Simulation summary

rhombohedral CS3Te4Y8 (R-3m, #166) by r²SCAN → 400–700 nm absorption cross section per volume of a sphere in water in the small-particle limit 20 μm²/μm³, 700–1350 nm absorption cross section per volume of a sphere in water in the small-particle limit 10 μm²/μm³
rhombohedral AlCaCuZn (R3m, #160) by r²SCAN → 400–700 nm absorption cross section per volume of a sphere in water in the small-particle limit 29 μm²/μm³, 700–1350 nm absorption cross section per volume of a sphere in water in the small-particle limit 5.9 μm²/μm³
monoclinic AuZn5 (Cm, #8) by r²SCAN → 400–700 nm absorption cross section per volume of a sphere in water in the small-particle limit 7.2 μm²/μm³, 700–1350 nm absorption cross section per volume of a sphere in water in the small-particle limit 3.3 μm²/μm³
monoclinic Ca3In2Sn4 (C2/m, #12) by r²SCAN → 400–700 nm absorption cross section per volume of a sphere in water in the small-particle limit 11 μm²/μm³, 700–1350 nm absorption cross section per volume of a sphere in water in the small-particle limit 3.3 μm²/μm³
rhombohedral BiCSc2 (R-3m, #166) by r²SCAN → 400–700 nm absorption cross section per volume of a sphere in water in the small-particle limit 17 μm²/μm³, 700–1350 nm absorption cross section per volume of a sphere in water in the small-particle limit 4.5 μm²/μm³
monoclinic Ca2In3MgPt2 (Cm, #8) by r²SCAN → 400–700 nm absorption cross section per volume of a sphere in water in the small-particle limit 19 μm²/μm³, 700–1350 nm absorption cross section per volume of a sphere in water in the small-particle limit 5.9 μm²/μm³
rhombohedral IrMg4Zn2 (R-3m, #166) by r²SCAN → 400–700 nm absorption cross section per volume of a sphere in water in the small-particle limit 16 μm²/μm³, 700–1350 nm absorption cross section per volume of a sphere in water in the small-particle limit 4.6 μm²/μm³
orthorhombic Ag3Ca2Zn4 (Fmmm, #69) by r²SCAN → 400–700 nm absorption cross section per volume of a sphere in water in the small-particle limit 18 μm²/μm³, 700–1350 nm absorption cross section per volume of a sphere in water in the small-particle limit 2.4 μm²/μm³
BaNiRhSn2 (I-4m2) by r²SCAN → 400–700 nm absorption cross section per volume of a sphere in water in the small-particle limit 24 μm²/μm³, 700–1350 nm absorption cross section per volume of a sphere in water in the small-particle limit 10 μm²/μm³
Mg2Pd4Cu3 (C2/m) by r²SCAN → 400–700 nm absorption cross section per volume of a sphere in water in the small-particle limit 23 μm²/μm³, 700–1350 nm absorption cross section per volume of a sphere in water in the small-particle limit 5.1 μm²/μm³
NiCu3 (R-3m) by r²SCAN → 400–700 nm absorption cross section per volume of a sphere in water in the small-particle limit 21 μm²/μm³, 700–1350 nm absorption cross section per volume of a sphere in water in the small-particle limit 3.7 μm²/μm³
cubic BaGaRh (P213, #198) by r²SCAN → 400–700 nm absorption cross section per volume of a sphere in water in the small-particle limit 22 μm²/μm³, 700–1350 nm absorption cross section per volume of a sphere in water in the small-particle limit 6.6 μm²/μm³